DFT results

Formula  Space group  Case  Theory  ²⁷Al C$_Q$ [MHz]  EFG asymmetry parameter η  Spin density integrated over the atom's Voronoi cell [electrons]  Atomic s spin population ρ$_s$ (PAW sphere) [electrons]  PAW-sphere p spin population of the atom [electrons]
wurtzite AlN  P63mc  Zr on Al's site next to a vacancy of N, charge +1, spin 1/2, about Cs symmetry, nucleus: Al with 4 N at 1.87 to 1.89 Å, 3.18 Å from the atom with the most spin, mean of 2 alike  HSE06  -3.35  0.40  0.003  0.001  0.001